Computed values

[WC] Al5 Pt1 Rh4 (P4/mmm, no. 123): D(E) averaged from about 0.2 eV below to about 0.2 eV above EF = 0.277 states/eV per atom
[vdW-DF3-opt2] GaSb (I-4m2), (100) surface, 5.5 Å film (remark: doubtful): D(E) averaged from about 0.2 eV below to about 0.2 eV above EF = 0.407 states/eV per atom
[HSE06] Hf2PdNi3Al2 (P3m1): D(E) averaged from about 0.2 eV below to about 0.2 eV above EF = 0.464 states/eV per atom
[rev-vdW-DF2] (0001)-oriented Mg3 Zr4 surface (P6₃/m, no. 176), 12.4-Å-thick slab: D(E) averaged from about 0.2 eV below to about 0.2 eV above EF = 1.082 states/eV per atom
[HSE06] Zn2Ga2Al3 (C2/m), (100) surface, 11.4 Å film: D(E) averaged from about 0.2 eV below to about 0.2 eV above EF = 0.307 states/eV per atom
[BLYP] CaNbO3 (Pnma), (001) surface, 10.9 Å film: D(E) averaged from about 0.2 eV below to about 0.2 eV above EF = 0.351 states/eV per atom
[OFR2] (100)-oriented Ag2 Au3 In1 surface (Pmmn, no. 59), 9.6-Å-thick slab: D(E) averaged from about 0.2 eV below to about 0.2 eV above EF = 0.331 states/eV per atom
[HSE06+D3(BJ)] Hf2 Nb1 Te6 (C2/m, no. 12): D(E) averaged from about 0.2 eV below to about 0.2 eV above EF = 0.386 states/eV per atom
[HISS] Fe3Al2B2 (Cmmm), (110) surface, 14.2 Å film: D(E) averaged from about 0.2 eV below to about 0.2 eV above EF = 0.185 states/eV per atom, DOS spin polarization near EF = -15.87 %, largest atomic spin magnetic moment = 2.757 μ_B
[PBEsol] Ta3NbV (C2/m), (010) surface, 6.8 Å film: D(E) averaged from about 0.2 eV below to about 0.2 eV above EF = 1.367 states/eV per atom
[WC] (001)-oriented Ge1 La1 Rh1 surface (C2/m, no. 12), 10.4-Å-thick slab: D(E) averaged from about 0.2 eV below to about 0.2 eV above EF = 0.590 states/eV per atom
[r2SCAN] (111)-oriented Cl6 Nb1 Rb2 surface (Fm-3m, no. 225), 11.5-Å-thick slab: D(E) averaged from about 0.2 eV below to about 0.2 eV above EF = 1.273 states/eV per atom
[PBEsol] Sc4BBrCl4 (C2/m), (010) surface, 5.3 Å film: D(E) averaged from about 0.2 eV below to about 0.2 eV above EF = 0.688 states/eV per atom
[MS-PBEl] Ba2 Rh1 (P4₂/mnm, no. 136): D(E) averaged from about 0.2 eV below to about 0.2 eV above EF = 1.032 states/eV per atom
[HSE06] CuZnAs (P-3m1), (0001) surface, 7.2 Å film: D(E) averaged from about 0.2 eV below to about 0.2 eV above EF = 0.336 states/eV per atom
[WC] (100)-oriented Cu1 Ni1 Y1 surface (Pmma, no. 51), 10.0-Å-thick slab (remark: doubtful): D(E) averaged from about 0.2 eV below to about 0.2 eV above EF = 0.691 states/eV per atom